crystal & system & theory & length of lattice vector a [angstrom] & mean nearest-neighbor separation [angstrom] & thickness between the outermost atoms [angstrom] \\
\hline
TaC & (001) film, about 11 Å thick & DFT-PBEsol & 3.142 & 2.170 & 9.021 \\